Simulation summary

AM05 run on MgCd2Zn3O6 in P31m finished: direction-averaged hole mass m_h (harmonic mean) = 0.450 mₑ, formation energy referenced to the P3m1 phases of CdZnO2 and MgZnO2 = -6.916 meV per atom
DFT (PBEsol) run on Mg2Cd2Te3Se in C2 finished: direction-averaged hole mass m_h (harmonic mean) = 0.289 mₑ, formation energy referenced to the I-42d phases of MgCdTe2 and MgCdSe2 = 6.470 meV per atom
vdW-DF-cx run on Hf2ZrS4Se2 in C2/m, sheet, 1 layer finished: direction-averaged hole mass m_h (harmonic mean) = 0.217 mₑ
r2SCAN meta-GGA run on LuSc2TaO7 in C2221 (remark: doubtful) finished: direction-averaged hole mass m_h (harmonic mean) = 1.764 mₑ
DFT (PBE) run on SnGe2SiO8 in P2 (remark: doubtful) finished: direction-averaged hole mass m_h (harmonic mean) = 2.071 mₑ
DFT-LDA run on vacancy-ordered double perovskite Rb2PdCl6 in Fm-3m (remark: doubtful) finished: direction-averaged hole mass m_h (harmonic mean) = 1.200 mₑ
DFT (PBE) run on LuInGaAlO6 in Cm (remark: doubtful) finished: direction-averaged hole mass m_h (harmonic mean) = 2.442 mₑ
r2SCAN meta-GGA run on Ge2SnN4 in R3m (remark: doubtful) finished: direction-averaged hole mass m_h (harmonic mean) = 1.158 mₑ